Simulation summary

the GaN/InAlN (In fraction 0.3125) heterojunction on a (10−10) GaN substrate was studied in HSE06 + SOC, where its electron barrier from the first layer into the second equals -0.186 eV and its theoretical first layer's gap equals 3.22 eV.
I4/mmm NbPd3(001) on a P63/mmc Ta2AlC(0001) substrate was studied in r²SCAN+rVV10, where its work of separation equals 5.60 J/m², its shortest distance across equals 2.66 Å and its contact potential equals -0.383 eV.
I4/mmm Sr4P2O(110) on I-42d CuGaSe2(101) was studied in r²SCAN+rVV10 with HSE06 band edges, where its valence offset (film less substrate) equals 1.04 eV and its conduction offset (film less substrate) equals 1.58 eV.
the In0.125Al0.25Ga0.625Sb/In0.6875Al0.3125As0.625Sb0.375 heterojunction on a (001) AlAs0.0625Sb0.9375 substrate was studied in HSE06 + SOC, where its electron barrier from the first layer into the second equals -0.545 eV, its hole barrier from the first layer into the second equals 0.350 eV, its theoretical first layer's gap equals 0.804 eV and its theoretical second layer's gap equals 0.609 eV.
the SrHf0.75Ti0.25O3/Ba0.5Sr0.5ZrO3 heterojunction on a (001) SrHf0.75Ti0.25O3 substrate was studied in a dielectric-dependent hybrid + SOC, where its hole barrier from the first layer into the second equals 0.149 eV, its theoretical first layer's gap equals 4.86 eV and its theoretical second layer's gap equals 5.59 eV.
Within r²SCAN+rVV10 with HSE06 band edges, the MoTeS/MoTe2 vdW heterojunction (remark: this method failed a lab check: barrier for holes) is found to have a hole barrier from the lower sheet into the upper of 1.01 eV.
Ibam Ti6Ge5(010) on a P42/mbc SeO2(100) substrate was studied in r²SCAN+rVV10, where its shortest distance across equals 1.83 Å and its interface dipole equals -2.67 eV.
Within r²SCAN+rVV10, I-42d MgGeAs2(110) on a R-3m RbSmO2(10-11) substrate is found to have a work of separation of 1.07 J/m², a shortest distance across of 1.92 Å and an interface dipole of 3.93 eV.
Within r²SCAN+rVV10, Fm-3m InTe(110) on P21/c TlAsS2(001) (remark: this method failed a lab check: work of separation) is found to have a work of separation of 0.319 J/m².
F-43m NiMnSb(111) on a P63/mmc Sc2O2S(0001) substrate was studied in r²SCAN+rVV10, where its shortest distance across equals 2.07 Å and its interface dipole equals 0.246 eV.
Within r²SCAN+rVV10, the PtSTe/MoO3 vdW heterojunction (remark: unreliable, as it has next to no gap) is found to have a binding energy of 16.3 meV/Å², a spacing of 3.12 Å and an interface dipole of -2.17 eV.
P6/mmm TaB2(10-11) on Fddd RuGa2(111), fit 2 was studied in r²SCAN+rVV10 (remark: this method failed a lab check: work of separation), where its work of separation equals 2.23 J/m².
Within r²SCAN+rVV10 with HSE06 band edges, the P42/mnm CoF2(110)/P21/c TaON(11-1) heterojunction is found to have a valence offset (film less substrate) of -0.0415 eV and a conduction offset (film less substrate) of 1.85 eV.
Within r2SCAN, a-HfSiO4 covered by Pb (remark: a learned potential made the glass) is found to have a work function of the parted electrode of 3.86 eV and a unrelaxed work of separation of 0.161 J/m².
Within HSE06 + SOC, the Ge/SiGe (Ge fraction 0.84375) heterojunction on a (001) Si0.28125Ge0.71875 substrate is found to have an electron barrier from the first layer into the second of 0.0345 eV, a hole barrier from the first layer into the second of 0.162 eV, a theoretical first layer's gap of 0.702 eV and a theoretical second layer's gap of 0.898 eV.
Within r²SCAN+rVV10, Im-3m W(110) on a P63/mmc NbSe2(0001) substrate is found to have a work of separation of 2.10 J/m², a shortest distance across of 2.55 Å and a contact potential of -0.793 eV.